Simulation summary

crystal	space group	case	theory	remark	top optical phonon [cm-1]
cubic perovskite MgCsCl3	-	at a pressure of 4 GPa	BLYP	without LO-TO splitting	257
AuZnPd2Sc2	Amm2, orthorhombic	-	DFT (PBEsol)	without LO-TO splitting	259